Computed values

## tungsten nitride (WN) (Pm$\bar{3}$m, cubic), C bound to the N vacancy, C coordination: 4 W, incl. E$_{f}$(V_N) vs. elemental N, C source: CH$_{4}$, H$_{2}$ released
r2SCAN+rVV10 on rescaled r2SCAN geometries results
remark: not checked against measurements
E$_{sol}$ (no ZPE): 3.51 eV
dissolution energy with r2SCAN zero-point correction: 2.97 eV

## amorphous Ge$_{2}$As$_{3}$Se$_{5}$ with one added Co atom, q = +3, E$_{F}$ = E$_{g}$/2 above the VBM, average of the lowest-energy sites of all cells
DD-PBE0 on r2SCAN geometries results
remark: not checked against measurements; a learned potential made the glass; the guest binds to a flaw of the glass in some cells; charge or spin leaves the guest in some cells
formation energy with μ_Co set to the energy of an isolated Co atom: -2.10 eV

## HfB2 (P6/mmm), Al on B's site
r²SCAN results
remark: not checked against measurements; may not be converged with the cell's size
defect formation energy of dissolved Al, chemical potentials fixed by bulk Al and bulk B: 3.88 eV

## Zr$_{2}$Al$_{2}$O$_{7}$ (amorphous), one H2 molecule, deepest energy well in a single cell, centered 2.57 Å from the closest atom of the undisturbed matrix, with a closest contact of 2.24 Å between H and O
r2SCAN on r2SCAN+rVV10 geometries results
remark: not checked against measurements; a learned potential made the glass; for the intact gas, which may also react with the glass
solution energy (relative to the free gas, negative if bound): 0.15 eV

## molybdenum phosphide (MoP) (P$\bar{6}$m2, hexagonal), W at an interstitial site
optB86b-vdW on r2SCAN geometries results
remark: not checked against measurements; it pushes an atom of Mo off its site
solution energy of W relative to bulk W: 7.90 eV

## NbSi2 (P6222), Cd on Nb's site
PBEsol on r2SCAN geometries results
remark: not checked against measurements
defect formation energy of dissolved Cd, chemical potentials fixed by bulk Cd and bulk Nb: 4.25 eV

## RhAl (Pm-3m), K on Rh's site
RPBE on r2SCAN geometries results
remark: not checked against measurements; may not be converged with the cell's size
defect formation energy of dissolved K, chemical potentials fixed by bulk K and bulk Rh: 7.02 eV

## Ti$_{2}$CN (I4$_{1}$/amd, tetragonal), Nb at an interstitial site, ordered phase of the alloy
optB86b-vdW on r2SCAN geometries results
remark: not checked against measurements; it pushes an atom of Ti off its site
solution energy of Nb relative to bulk Nb: 8.88 eV

## cobalt silicide (CoSi$_{2}$) (Fm$\bar{3}$m, cubic), Si-site Ga
optB86b-vdW on r2SCAN geometries results
remark: not checked against measurements
defect formation energy of dissolved Ga, chemical potentials fixed by bulk Ga and bulk Si: 0.68 eV

## MoN (Pnma), Sn on Mo's site
r²SCAN results
remark: not checked against measurements; the perfect host can distort, which makes this less sure
defect formation energy of dissolved Sn, chemical potentials fixed by bulk Sn and bulk Mo: 4.15 eV

## tantalum carbide (Ta$_{2}$C) (P$\bar{3}$m1, trigonal), Cd at an interstitial site
r²SCAN results
remark: not checked against measurements; it pushes an atom of C off its site
solution energy of Cd relative to bulk Cd: 8.81 eV

## molybdenum silicide (Mo$_{3}$Si) (Pm$\bar{3}$n, cubic), N bound to the Si vacancy, N coordinated by 4 Mo, one Mo_Si antisite, vacancy formation included, N from NH$_{3}$ releasing H$_{2}$, removed Si referenced to elemental Si
r²SCAN results
remark: not checked against measurements
E$_{sol}$ (no ZPE): 4.94 eV
solution energy E$_{sol}$ including zero-point energy: 4.52 eV